Formula & Space group & System & Functional & Result \\
\hline
Ir$_6$NbHf & Fm$\bar{3}$m, No. 225 & - & MS1 & DOS within ~0.2 eV of E$_F$ 0.517 states/eV per atom \\
Pt$_6$ZnMg & Fm$\bar{3}$m, No. 225 & (111) in-plane biaxial strain of -2.4%, no out-of-plane cell relaxation & HSE06 & DOS within ~0.2 eV of E$_F$ 0.652 states/eV per atom; strain energy per atom 29.95 meV atom⁻¹; half-trace of the in-plane stress tensor (compression negative) -14.68 GPa \\
Co$_2$HfMg & Fm$\bar{3}$m, No. 225 & - & LDA & DOS within ~0.2 eV of E$_F$ 0.363 states/eV per atom; mean carrier speed at the Fermi energy 3.537 10⁵ m/s \\
Pt$_3$RuZr$_2$Si$_4$ & P$\bar{4}$m2, No. 115 & at p = 15 GPa & r²SCAN & DOS within ~0.2 eV of E$_F$ 0.319 states/eV per atom \\
Zn$_4$Co$_5$Ta & P4/mmm, No. 123 & fixed TaPd$_5$Zn$_4$ cell & HSE06 & DOS within ~0.2 eV of E$_F$ 0.356 states/eV per atom; spin polarization ratio near the Fermi energy -8.64 %; max. atomic spin moment m$_s$ 1.963 μ_B \\
ZnIrLaCa & Amm2, No. 38 & -1.5% strain applied along the [001] axis & rev-vdW-DF2 & DOS within ~0.2 eV of E$_F$ 0.676 states/eV per atom; mean carrier speed at the Fermi energy 3.623 10⁵ m/s \\
Nb5MnIr4 & P4/mmm & - & BEEF-vdW & DOS within ~0.2 eV of E$_F$ 0.790 states/eV per atom \\
CdSr$_5$ & P4/mmm, No. 123 & - & LDA & DOS within ~0.2 eV of E$_F$ 0.989 states/eV per atom \\
Mg$_2$Ti$_5$ & C2/m, No. 12 & +2.25% strain applied along the [010] axis & r²SCAN & DOS within ~0.2 eV of E$_F$ 1.238 states/eV per atom; strain energy per atom 1.321 meV atom⁻¹; uniaxial stress (+ tensile, − compressive) 1.294 GPa \\
Ru4AuGa5 & P4/mmm & - & SG4 & DOS within ~0.2 eV of E$_F$ 0.579 states/eV per atom \\
Sn$_2$CoNiLa & P4/nmm, No. 129 & - & LDA & DOS within ~0.2 eV of E$_F$ 0.740 states/eV per atom; spin polarization ratio near the Fermi energy 6.77 %; max. atomic spin moment m$_s$ 0.618 μ_B \\
InAgSeTe & R3m, No. 160 & (0001) in-plane biaxial strain of +2.4%, no out-of-plane cell relaxation & TM & DOS within ~0.2 eV of E$_F$ 0.265 states/eV per atom; strain energy per atom 11.72 meV atom⁻¹; half-trace of the in-plane stress tensor (compression negative) 2.448 GPa \\